DFT results

According to B3PW91, monoclinic AgBi2FS3 (space group P21/m, No. 11) has an onset of the high-absorption region (α ≥ 10/μm) of 2.705 eV, a R(589 nm) of 34.94 %, a n(589 nm) of 3.891, an Im(ñ) at 589 nm of 0.018, a n(193 nm) of 1.745 and an Im(ñ) at 193 nm of 2.455. According to MS-B86bl, tetragonal MnS4SiTl2 (space group I-42m, No. 121) has a max. atomic spin moment m_s of 4.390 Bohr magnetons. According to DFT (PBEsol), AmS2 (space group P21/m) (remark: not the ground state) has a density of 8.853 g/cm³, an average distance from each atom to its closest neighbor of 2.762 Å, a unit-cell edge length a of 3.843 Å, a length of lattice vector b of 3.837 Å, a c-axis length of 7.815 Å and a lattice angle β of the conventional cell of 90.76 °. At the PET-OMat-S (machine-learned potential) level, L12 Ir3Sc shows an isotropic aggregate V_P of 4.631 km s⁻¹, a transverse elastic wave velocity in the polycrystal of 2.512 km s⁻¹ and a Θ_D (elastic) of 335.7 K.